Computed values

At the PBEsol ΔSCF on r2SCAN+rVV10 geometries level, a surface Ru atom (bonded to H and 12 Ru; 2.1 Å below the adsorbate-free surface's top heavy atom; one of 3 alike) beside intact adsorbed SiH2(NEt2)2 on Ru(0001), with a full layer of H in fcc hollows (coverage 0.63 per nm²) (remark: its lab check passed, but had no case like this; at best metastable, as a reacted form is lower) shows a BE(Ru 3d5/2) relative to the Fermi edge with single-line experimental calibration of 280.03 eV and a Ru 3d5/2 chemical shift referenced to the substrate's own Ru 3d5/2 line of 0.04 eV.